monoclinic SrNbP2O8 in C2/m / DFT-r2SCAN / mean distance d_avg of the 6 nearest atoms from the Sr site 2.606 Å